compound; system; theory; remark; result
dangling-bond center As2O≡In• near the interface between HfO2 and an In-terminated InAs(001) substrate; 0.3 Å into the InAs from interface 1, the upper cation-terminated (001) face of InAs against HfO2, total charge 0, reaction: In• + HCl → In-Cl + H; HISS; "one path at one site in one model; the released atom ends up bonded, not free; an end point may not be fully relaxed; not checked against measurements"; "energy of the initial state relative to the neutral dangling bond alone and HCl in the gas 0.96 eV; energy of the transition state relative to the neutral dangling bond alone and HCl in the gas 1.06 eV"
germanium dangling bond with two Ge neighbors and one O neighbor, near the interface between Ge(001) and Al2O3; 0.9 Å into the Ge from interface 1, the upper (001) face of Ge against Al2O3, total charge 0, reaction: Ge• + HCl → Ge-Cl + H; LC-ωPBE; "one path at one site in one model; the released atom ends up bonded, not free; not checked against measurements"; "energy of the initial state relative to the neutral dangling bond alone and HCl in the gas 0.60 eV; energy of the transition state relative to the neutral dangling bond alone and HCl in the gas 0.93 eV; energy of the final state relative to the neutral dangling bond alone and HCl in the gas -0.30 eV"